Simulation summary

r²SCAN+rVV10 gives a single adsorbed manganese atom on (100)-oriented copper strained 3% in biaxial tension (remark: this method missed its lab check on metal adatoms) an E_ads (vs. isolated atom, negative = bound) of -2.851 eV.
r²SCAN+rVV10 predicts that a single Cu adatom on N-covered Pt(111) (θ_N = 0.25 ML) (remark: this method missed its lab check on metal adatoms; the program warned about an electronic state; the added element's arrangement is assumed) has an E_ads (vs. isolated atom, negative = bound) of -3.356 eV.
DFT (PBEsol) predicts that a single chlorine atom on the (111) face of gold (remark: not checked against measurements) has an E_ads (vs. isolated atom, negative = bound) of -2.730 eV.
DFT (PBEsol) gives a single W adatom on N-covered Ru(0001) (θ_N = 0.25 ML) (remark: the same calculation in r2SCAN+rVV10 missed its lab check on metal adatoms; the added element's arrangement is assumed) an E_ads (vs. isolated atom, negative = bound) of -7.082 eV.
DFT (PBEsol) predicts that a single antimony atom on the (100) face of tantalum (remark: not checked against measurements) has an E_ads (vs. isolated atom, negative = bound) of -5.832 eV.
DFT (PBEsol) gives a single Pd atom adsorbed on monolayer 1T-PtSe₂ (remark: the same calculation in r2SCAN+rVV10 missed its lab check on metal adatoms) an E_ads (vs. isolated atom, negative = bound) of -2.842 eV.
RPBE predicts that a single Cr adatom on Rh(111) (remark: the same calculation in r2SCAN+rVV10 missed its lab check on metal adatoms; functionals disagree on its spin) has an E_ads (vs. isolated atom, negative = bound) of -2.730 eV.
HSE06+D3(BJ)//r²SCAN+rVV10 gives a single Ir atom adsorbed on monolayer 1T-HfSe₂ (remark: the same calculation in r2SCAN+rVV10 missed its lab check on metal adatoms) an E_ads (vs. isolated atom, negative = bound) of -4.782 eV.
r²SCAN+rVV10 gives a single boron atom on the (111) face of palladium (remark: not checked against measurements; the slab's magnetism may be an artefact) an E_ads (vs. isolated atom, negative = bound) of -6.598 eV.
r²SCAN+rVV10 predicts that a single antimony atom on the (0001) face of osmium (remark: not checked against measurements) has an E_ads (vs. isolated atom, negative = bound) of -4.815 eV.
HSE06+D3(BJ)//r²SCAN+rVV10 predicts that a single Ti adatom on monolayer MoS2 under 3% of biaxial tension (remark: the same calculation in r2SCAN+rVV10 missed its lab check on metal adatoms; functionals disagree on its spin) has an E_ads (vs. isolated atom, negative = bound) of -2.873 eV.
rev-vdW-DF2 gives a single Cr adatom on F-terminated Si(111) (one F per surface Si atom) (remark: the same calculation in r2SCAN+rVV10 missed its lab check on metal adatoms; an idealized termination) an E_ads (vs. isolated atom, negative = bound) of -1.268 eV.
DFT (PBEsol) gives a single iridium atom on the (0001) face of hafnium (remark: the same calculation in r2SCAN+rVV10 missed its lab check on metal adatoms) an E_ads (vs. isolated atom, negative = bound) of -9.266 eV.
HSE06+D3(BJ)//r²SCAN+rVV10 gives a single P adatom on one-layer WSe₂ (remark: not checked against measurements) an E_ads (vs. isolated atom, negative = bound) of -0.525 eV.
RPBE predicts that a single boron atom on the (100) face of iron (remark: not checked against measurements) has an E_ads (vs. isolated atom, negative = bound) of -6.492 eV.
r²SCAN+rVV10 gives a single Hf adatom on bare TaC(100) (remark: this method missed its lab check on metal adatoms) an E_ads (vs. isolated atom, negative = bound) of -4.681 eV.
rev-vdW-DF2 gives a single F adatom on bare MgO(100) (remark: not checked against measurements) an E_ads (vs. isolated atom, negative = bound) of -2.331 eV.
DFT (PBEsol) gives a single adsorbed platinum atom on (110)-oriented tungsten strained 1.5% in biaxial tension (remark: the same calculation in r2SCAN+rVV10 missed its lab check on metal adatoms) an E_ads (vs. isolated atom, negative = bound) of -7.195 eV.
r²SCAN+rVV10 predicts that one adsorbed H atom on the bare (110) surface of InP (remark: not checked against measurements) has an E_ads (vs. isolated atom, negative = bound) of -2.079 eV.
DFT (PBEsol) gives a single Ir atom adsorbed on monolayer 1T-ZrS₂ (remark: the same calculation in r2SCAN+rVV10 missed its lab check on metal adatoms) an E_ads (vs. isolated atom, negative = bound) of -6.555 eV.